Calculated properties

crystal  space group  case  functional  result
Hf5Sb3 (hafnium antimonide)  Fmmm, No. 69  neutral point defect Sb(Hf) (4-fold site), 32-atom cell, Hf-rich  DFT-r2SCAN  energy of formation 5.17 eV
Zr2S (zirconium sulfide)  P-3m1, No. 164  -  PET-MAD-S 1.6 (machine-learned potential)  elastic stiffness constant C44 72.84 GPa; Poisson's ratio νH in the Hill approximation 0.308; vL (polycrystal) 5.987 km s⁻¹; vt (polycrystal) 3.152 km s⁻¹; θD from the mean sound velocity 384.5 K
intermetallic AuCuSn2  P1, No. 1  neutral point defect Cu(i), 24-atom cell  DFT-r2SCAN  density of states within about 0.4 eV of the Fermi energy 0.351 states/eV per atom
Ag1 Al1 Li1 Sc1 Se4  I-4, No. 82  -  DFT-PBEsol  bulk elastic modulus 45 GPa